Simulation summary

With HISS, we obtain for the (110) surface of SrMg3Cu [P21/m] (8.1 Å film) (remark: doubtful: it includes the strain energy of another functional's geometry) a γ_surf of 0.66 J/m².
Calculations on Ga5Al2N7 [Imm2] with GGA-PBEsol yield an average ε_∞ of 5.526 and a n_∞ (orientational average) of 2.351.
Calculations on Ba3Nb2TiO9 [P-3m1] with PBEsol+DMFT yield a largest persistent d-electron local moment in the paramagnet of 0.199 μB, a max. d-shell μ_inst of 1.458 μB and a quasiparticle mass renormalization of 1.247.
Calculations on Fe2Co8Ni5Pd [Cm] with r²SCAN yield a total magnetic moment per atom of 1.51 μ_B/atom.
With LDA, we obtain for a neutral In-on-Ni antisite (In_Ni) (site 1 of 2) in Ni6InSb [P-6m2] (vs. pure elements, 24 atoms/cell) (remark: doubtful: it includes the strain energy of another functional's geometry) a formation energy of 0.74 eV.
With GGA-PBEsol, we obtain for orthorhombic MnCoGe(001) (7.0 Å slab) a total magnetic moment per atom of 1.27 μ_B/atom.
Calculations on Ge substituting for Nb (Ge_Nb) in A15 niobium-three-tin (1 out of 24) with r²SCAN yield a lattice parameter a of 5.303 Å, a mean dopant–neighbour distance over the 14 closest atoms of 3.112 Å and a change in cell volume per atom of -0.106 %.
With GGA-PBEsol, we obtain for Rh8PbGe5Si2 [P1] (middle dopant pair) (remark: doubtful: the reference from which the result counts may be unsound) an energy of the pair relative to the two isolated defects of 0.122 eV.
Calculations on Sc5CoNi4 [P4/mmm] with GGA-PBEsol yield a volume of 15.1 A^3/atom.
With HSEsol, we obtain for the (11-20) surface plane of hexagonal cesium trichlorovanadate(II) (10.8 Å slab) (remark: not the ground state; doubtful: it includes the strain energy of another functional's geometry) a γ_surf of 0.16 J/m².
Calculations on BaRh4Sn6(001) [I-42m] (14.4 Å slab) with HSE12s yield a calculated band gap of 0.00 eV.
With MGGAC, we obtain for Zr substituting for Nb (Zr_Nb) in NbRuCo4 [F-43m] (1 out of 4) a density of states within about 0.4 eV of the Fermi energy of 0.944 states/eV per atom, a spin polarization P close to the Fermi level of -48.54 %, a total magnetization of the cell of 30.11 μB and a maximum site-projected spin moment of 1.851 μB.
With r2SCAN+D3(BJ), we obtain for vanadium substituting for Hf in HfCl2Br2 [P2/c] (1 out of 6) a total magnetization of the cell of 1 μB and a maximum site-projected spin moment of 1.073 μB.
With HSE, we obtain for CuTaNbSb3 [I2_12_12_1] (remark: doubtful: it includes the strain energy of another functional's geometry) a formation enthalpy of -0.21 eV atom⁻¹.
With HSE, we obtain for a neutral vacant Sr site (Va_Sr) (16-fold site) in Li4Sr3Si2N6 [C2/m] (vs. pure elements, 45 atoms/cell) (remark: doubtful: it includes the strain energy of another functional's geometry) a formation energy of 4.42 eV.
Calculations on Cu substituting for Zn in LaPt4Zn [Cmmm] (1 in 6) with r2SCAN+SOC (remark: doubtful: it includes the strain energy of another functional's geometry) yield a substitutional energy of 0.73 eV.
With GAM, we obtain for InAl3As3Sb(11-20) [P3m1] (10.4 Å slab) (remark: doubtful: it includes the strain energy of another functional's geometry) a γ_surf of 0.39 J/m².
Calculations on a neutral vacant Ca site (Va_Ca) (7-fold site) in Ca5InSi2 [Fmmm] (supercell size: 32 atoms) with LDA (VWN) (remark: doubtful: the average over energy may be far from the value at the Fermi level itself, and can even change the other way) yield a density of states within about 0.4 eV of the Fermi energy of 0.681 states/eV per atom.
Calculations on Nb2RhAl3 [P63/mmc] with HSE yield a Hill-averaged shear modulus G_H of 100.6 GPa, a Young's modulus (Voigt–Reuss–Hill average) of 253.8 GPa, an elastic tensor component C11 of 302.3 GPa, an elastic tensor component C12 of 91.82 GPa, an elastic tensor component C13 of 128.8 GPa and an elastic tensor component C33 of 299.1 GPa.
With GGA-PBEsol, we obtain for a neutral Co vacancy in MgCoCrS4 [Imma] (28-atom cell, from the pure elements) a formation energy of 2.59 eV.
Calculations on a 2D sheet of Sn2SSe3 [P-1] (1-layer) with r2SCAN+D3(BJ) yield a cleavage energy of 0.27 J/m².
Calculations on a 2D sheet of HfSn3S4Se4 [Cm] (1-layer) with rVV10 yield a formation enthalpy of -0.54 eV atom⁻¹.
Calculations on TaZn8(100) [I4/mmm] (4.1 Å slab) with HSE (remark: doubtful: it includes the strain energy of another functional's geometry) yield a γ_surf of 1.10 J/m².
Calculations on NiTi [P31m] with MACE-MPA-0 (machine-learned potential) yield a formation enthalpy of -0.37 eV atom⁻¹. Experimentally, NiTi (phase not stated) has a formation enthalpy of -15.9 kcal/mol (298 K).
Calculations on V substituting for Zn in rock-salt ZnO [Fm-3m] (3.7% V) with r2SCANh yield a total magnetization of the cell of 2.993 μB and a maximum site-projected spin moment of 2.571 μB.
With r²SCAN, we obtain for Ga8Al2AsPSb8 [Cm] a formation enthalpy of -0.25 eV atom⁻¹.
Calculations on PbSbO2I [Cmcm] with r²SCAN yield a Hill-averaged shear modulus G_H of 24.10 GPa, a Young's modulus (Voigt–Reuss–Hill average) of 61.70 GPa, a VRH Poisson's ratio of 0.280, a speed of sound (longitudinal, polycrystalline) of 3.288 km/s, a polycrystalline transverse sound velocity of 1.818 km/s and a θ_D from the mean sound velocity of 214.5 K.
Calculations on Ge substituting for Si (Ge_Si) (next to 1 Si, 5 Ti and 3 Zr) in Zr2Ti3Si4 [P2_1/c] (1 out of 16) with vdW-DF-C09 yield a density of states within about 0.4 eV of the Fermi energy of 0.624 states/eV per atom.
With r2SCAN+D4, we obtain for Ag substituting for Mg in K2MgC2O6 [R-3m] (1 in 4) (remark: doubtful: the moment doesn't fit the electron count, so bands are partly filled on this k-mesh) a total magnetization of the cell of 0.813 μB and a maximum site-projected spin moment of 0.374 μB.
Calculations on FePtPdNi(11-20) [R3m] (4.0 Å slab) with HSE (remark: doubtful: it includes the strain energy of another functional's geometry) yield a γ_surf of 1.67 J/m².
Calculations on CrFe4Rh [F-43m] with vdW-DF-C09 (remark: doubtful) yield a density of states within about 0.4 eV of the Fermi energy of 0.963 states/eV per atom, a spin polarization P close to the Fermi level of 11.47 % and a maximum site-projected spin moment of 2.008 μB.
With PET-OMat-S (machine-learned potential), we obtain for Sc2InGa2N5 [C2/m] a Hill-averaged shear modulus G_H of 106.2 GPa, a Young's modulus (Voigt–Reuss–Hill average) of 268.0 GPa, a VRH Poisson's ratio of 0.262, a speed of sound (longitudinal, polycrystalline) of 7.330 km/s, a polycrystalline transverse sound velocity of 4.162 km/s and a θ_D from the mean sound velocity of 615.3 K.